Simulation summary

Within r²SCAN on HSE06 geometries, the Mg–C complex (Mg_Al–C_O) in sapphire (Al2O3) (charge -1, spin 1, about C1 symmetry, nucleus: Al with 5 O at 1.87 to 2.01 Å and 1 C at 1.90 Å, 1.9 Å from the atom with the most spin) is found to have an aluminum-27 nuclear quadrupole coupling eQV_zz/h of -13.8 MHz and an integrated spin magnetization in the atom's Voronoi volume of 0.007 electrons.
the reaction CoH(PF3)4* → Co(PF3)4* + H* on Si-terminated CoSi2(111) precovered with 4.7 I per nm² (1.49 nm² cell) was studied in harmonic transition-state theory on RPBE//rev-vdW-DF2 (remark: may be too fast, as any rise to the separated fragments isn't counted), where its log10 of the reactive sticking coefficient at 300 °C, neglecting site blocking by the layer equals -23.6.
a shorted capacitor of polar (Pca21) Hf0.5Zr0.5O2 (001) on Ti-ended TiN(111) and under Pd(111) (8 cation planes thick, ordered alloy, rock-salt TiN and fcc Pd strained to fit the film, abrupt single-domain model, polarization counted from cubic fluorite, polarized away from the top interface) was studied in spin-polarized r²SCAN+rVV10 on geometries relaxed without spin (remark: the same calculation in HSE06 missed its lab check; the top electrode is strained by up to 5.4%; the film became distorted at an interface), where its electron Schottky barrier height with polarization pointing away from the interface equals 2.11 eV, its electron SBH at the interface on the head side of the polarization vector equals 0.44 eV, its p-type Schottky barrier with polarisation pointing away from the interface equals 2.44 eV and its hole Schottky barrier height with polarization pointing toward the interface equals 4.11 eV.
Within LC-ωPBE-D3(BJ)/SMD//B3LYP-D4 with no outer waters, the aqueous conversion of [Ru(NH3)4(H2O)2]⁴⁺ (octahedral, triplet) to [Ru(NH3)4(H2O)3]⁴⁺ (capped trigonal prismatic, singlet) (balanced by liquid water) (remark: not checked against measurements) is found to have a standard Gibbs energy difference (products − reactants) at 25 °C of 38.9 kJ mol⁻¹.
An O atom (bonded to 1 In, 1 Ga and 2 Zn; 3.71 Å from the defect) at interstitial H (charge -1; as H on metal; nearest metals In at 1.9 Å, In at 2.5 Å, In at 2.5 Å, Zn at 2.5 Å and Ga at 2.7 Å) in amorphous In-Ga-Zn oxide (In:Ga:Zn = 2:1:3) was studied in DFT (r2SCAN) (remark: not checked against measurements; a learned potential made the glass; usually not the lowest form at this charge; without the cell's charged background, about 0.2 eV higher per unit of positive charge; with the core hole its sign may differ), where its O 1s binding energy shift in the initial-state approximation, relative to the O mean in the pristine film equals 0.29 eV and its initial-state O 1s core-level shift (CLS) from the same atom's binding energy in the pristine structure equals -0.10 eV.
A C atom (bonded to H and 3 F) of intact adsorbed CHF3 on fluorinated monoclinic HfO2(-111) surface (18.3 F/nm²) (0.76 nm⁻² coverage) was studied in PBEsol ΔSCF on r²SCAN+rVV10 geometries (remark: its lab check passed, but had no case like this; the surface is metastable, as it has a lower form), where its binding energy E_b of the carbon 1s level with respect to the vacuum level of the surface without adsorbates (calibrated to one measured line) equals 298.47 eV.
Within r²SCAN+rVV10, one S atom on free-standing graphene with a single C vacancy whose 3 rim atoms are replaced by N (permeation TS) (remark: bonds of the sheet break open) is found to have a highest harmonic vibrational frequency of the guest (sheet fixed) of 486 cm^-1, a 2nd highest harmonic normal-mode frequency of the guest with all host atoms fixed of 441 cm^-1 and a 3rd highest harmonic wavenumber of the guest with the sheet frozen of 356 cm^-1.
A Zn atom (bonded to 4 O; 2.41 Å from the defect) at an O vacancy holding one H (charge +1; as H on metal; the missing O was bonded to 1 In, 1 Ga and 1 Zn; nearest metals Ga at 1.7 Å, In at 2.3 Å, Zn at 2.4 Å, In at 3.3 Å and Zn at 3.3 Å) in amorphous multicomponent oxide with In, Ga and Zn cations in a mole ratio of 2:1:2 was studied in DFT (r2SCAN) (remark: not checked against measurements; a learned potential made the glass; without the cell's charged background, about 0.2 eV higher per unit of positive charge; with the core hole its sign may differ), where its Zn 1s binding energy shift in the initial-state approximation, relative to the Zn mean in the pristine film equals -0.15 eV and its initial-state Zn 1s core-level shift (CLS) from the same atom's binding energy in the pristine structure equals -0.03 eV.
a metal-ferroelectric-metal stack of (111)-oriented Pca2_1 Hf0.5Zr0.5O2 and Rh(111) electrodes at zero bias (6 cation planes thick, ordered alloy, fcc Rh strained to fit the film, abrupt single-domain model, polarization counted from cubic fluorite, polarized from bottom to top, with one O vacancy just above cation plane 4 from the bottom (by its place in the cubic fluorite), on a site that is fourfold in the bulk, one per 45 Å², neutral cell, planes counted from the interface that the polarization points away from) was studied in r²SCAN+rVV10 (remark: not checked against measurements), where its mean Bader charge per cation in cation plane 1 equals 2.59 e, its mean Bader charge per cation in cation plane 2 equals 2.67 e, its mean Bader charge per cation in cation plane 3 equals 2.67 e, its mean Bader charge per cation in cation plane 4 equals 2.48 e, its mean Bader charge per cation in cation plane 5 equals 2.62 e and its mean Bader charge per cation in cation plane 6 equals 2.52 e.
Diffusion of interstitial He in zinc-blende InP (F-43m, no. 216) (path: the lowest for long-range travel, charge 0) was studied in hybrid DFT (HSE06), where its E_mig equals 0.52 eV.
Cu on Zn's site next to Mg on Zn's site in wurtzite ZnO (P63mc) (charge +1, spin 1, about C1 symmetry, nucleus: O with 1 Cu at 1.89 Å, 1 Mg at 1.97 Å and 2 Zn at 2.03 to 2.04 Å, 1.89 Å from the atom with the most spin) was studied in r²SCAN on HSE06 geometries (remark: in a test radical the isotropic part was over 25% off the all-electron value), where its Fermi contact hyperfine coupling a_iso of ¹⁷O equals -13.9 MHz and its anisotropic ¹⁷O hyperfine coupling constant b (A∥ = a + 2b) equals -8.49 MHz.
Within RPBE//rev-vdW-DF2, BH3* → BH2* + H* on Ir(111) precovered with 7.8 Cl/nm² (1.03 nm² surface supercell) (remark: the search may have missed a lower arrangement of the layer; any barrier to entering the layer is left out; the saddle is mainly another motion than the bond's breaking; further bonds break past the saddle; the top lies below the separated reactants or products) is found to have an apparent activation barrier, referenced to the gas-phase reactant of -0.93 eV.
Within rev-vdW-DF2, the AlI adsorbate on the RhAl(110) slab with mixed Al–Rh termination and a pre-existing F adlayer of 13.8 atoms/nm² (1.01 nm² surface supercell) (remark: this method missed its lab check on clean surfaces; the surface itself rearranges; the layer rearranges into a lower form than its reference; an adsorbed state may be short-lived; may include a further rebuilding of the surface; the layer is metastable) is found to have an energy of adsorption (negative = exothermic) of -4.18 eV and a change in E_ads with respect to the pristine surface (positive = less strongly bound) of -1.08 eV.
Within r²SCAN+rVV10, a substrate-free Hf0.5Zr0.5O2 film with a thickness of 6 cation layers, cut parallel to the (001) plane of the polar Pca21 crystal (P along c, Hf/Zr alternating planes, 1×2, +P face capped with 2 OH⁻ and −P face with 2 H⁺, 2×Lu_Hf and 1×V_O per 53 Å² cell, dopants in the topmost cation layer at the H⁺-capped −P face) (remark: not checked against measurements) is found to have an average effective coordination number (ECN) of lutetium atoms of 5.3, an average bond length around lutetium of 2.167 Å, a mean net atomic charge of Lu from Bader analysis of 2.11 e, a shortest Lu–Lu distance of 3.40 Å, a min. V_O–Lu spacing of 2.18 Å and a mean change of the bond vectors well away from the dopants of 0.01 Å.
Pt incorporated on the Al sublattice (Pt_Al) in wurtzite AlN (P63mc, no. 186) (total magnetic moment 2 μB for q = +1 and 3 μB for q = 0) was studied in HSE06 + one-dimensional multiphonon theory (remark: from an extrapolated curve; depends on where the coupling is taken; such values missed their lab check badly, and real capture can be far faster), where its hole trapping cross-section at 300 K, direct multiphonon mechanism, trap charge 0 before capture equals 1e-16 cm², its hole trapping cross-section at 150 K, direct multiphonon mechanism, trap charge 0 before capture equals 6e-17 cm², its hole trapping cross-section at 450 K, direct multiphonon mechanism, trap charge 0 before capture equals 1.9e-16 cm², its nonradiative hole capture coefficient at 300 K, direct multiphonon emission, for a centre initially in charge state 0 equals 9.4e-10 cm³/s and its thermal activation energy of σ_p near 300 K, hole capture by the defect in charge state 0 equals 0.03 eV.
Within hybrid DFT (HSE06), a Si vacancy near the interface of HfO2 on Si(001) (1.6 Å into the Si from interface 2, the lower (001) face of Si against HfO2, at a site bonded to 4 Si, Fermi level at the VBM of Si, against Si) (remark: one site in one model; a nearby site is lower; a lower state of another sort isn't counted; includes a wider rearrangement of the stack; not converged with the cell's size; not checked against measurements) is found to have a formation energy (q = 0) of 2.89 eV.
A gain peak (mostly the umbrella of CH3 bonded to three Ru) in the infrared difference spectrum (after less before, reacting groups only, field normal to the surface, 20 cm-1 line width) of the step SiMe3* → SiMe2* + Me* (earlier: SiMe3(NMe2) dissociates at its bond to NMe2) on uncovered (0001) face of ruthenium (1.0 nm² supercell) was studied in r²SCAN+rVV10 (remark: such values missed their lab check in r2SCAN+rVV10; the product may have lower forms), where its ω_harm equals 1172 cm^-1.
Within DFT (r2SCAN), In on Hf's site near the interface of amorphous HfO2 on amorphous InGaZnO4 (2.1 Å into the amorphous HfO2 from interface 1, at a site bonded to 7 O, Fermi level at the VBM of amorphous InGaZnO4, against tetragonal In and hcp Hf) (remark: one site in one model; not checked against measurements) is found to have a formation energy (q = +1) of 6.60 eV, a formation energy (q = 0) of 7.45 eV and a formation energy (q = -1) of 8.08 eV.
Within HSE06 on r²SCAN geometries, a Ga atom (bonded to 4 O; 3.42 Å from the defect) at an O vacancy (charge +2; the missing O was bonded to 2 In and 1 Ga; nearest metals Ga at 2.0 Å, In at 2.1 Å, In at 2.5 Å, In at 3.0 Å and In at 3.2 Å) in indium gallium oxide (amorphous, 1 In per 2 Ga) (remark: such values missed their lab check; a learned potential made the glass; the sign means little, as η is near 1) is found to have a gallium-71 quadrupolar coupling C_Q of -15.5 MHz.
Within DFT (r2SCAN), F-43m InP containing 3.1×10²⁰ cm⁻³ of Pb_In defects (1.56% of In sites) (periodic neutral dopants, pristine r2SCAN+rVV10 cell) (remark: not checked against measurements) is found to have a mean linear eigenstrain of the cell of 0.126 %, a lattice strain Δa/a_0 normalised by the number of dopant atoms per unit volume of 4.12 Å³ and a computed strain-only band gap change ΔE_g on doping of -0.022 eV.
an antiparallel bilayer of GaSe-type AlS on HfS2 sliding from AbC AccA to AbC BaaB stacking (bottom-up stacking notation, uppercase anions, strained into a commensurate 1×1 cell) was studied in DFT (LDA) (remark: not checked against measurements; the LDA lacks long-range dispersion), where its interlayer binding energy (in AbC AccA stacking) equals 10.44 meV/Å².
Within LAK on r²SCAN geometries, an O atom (bonded to 3 Ga; 3.09 Å from the defect) at an O vacancy (charge +2; the missing O was bonded to 4 Ga; nearest metals Ga at 2.1 Å, Ga at 2.1 Å, Ga at 2.3 Å, Ga at 2.4 Å and Ga at 3.1 Å) in Ga2O3 (amorphous) (remark: such values missed their lab check; a learned potential made the glass) is found to have a ¹⁷O quadrupolar coupling constant C_Q of 6.52 MHz.
An In atom (bonded to 5 O; 2.96 Å from the defect) at interstitial H (charge +1; as a hydroxyl; nearest metals Zn at 2.3 Å, Zn at 2.4 Å, Zn at 2.8 Å, Zn at 2.9 Å and In at 2.9 Å) in amorphous In-Ga-Zn oxide (In:Ga:Zn = 1:3:6) was studied in DFT (r2SCAN) (remark: not checked against measurements; a learned potential made the glass; without the cell's charged background, about 0.2 eV higher per unit of positive charge; with the core hole its sign may differ), where its In 1s binding energy shift in the initial-state approximation, relative to the In mean in the pristine film equals 0.20 eV and its initial-state In 1s core-level shift (CLS) from the same atom's binding energy in the pristine structure equals 0.10 eV.
An In atom (bonded to 6 O; 3.86 Å from the defect) at an O vacancy holding two H (charge +2; as one H on metal and a hydroxyl; the missing O was bonded to 3 In; nearest metals In at 2.0 Å, In at 2.3 Å, In at 2.7 Å, Zn at 2.8 Å and In at 3.5 Å) in indium zinc oxide (amorphous, 5 In per 1 Zn) was studied in LAK on r²SCAN geometries (remark: such values missed their lab check, which had only other elements; a learned potential made the glass; the sign means little, as η is near 1), where its indium-115 quadrupolar coupling C_Q equals 169 MHz.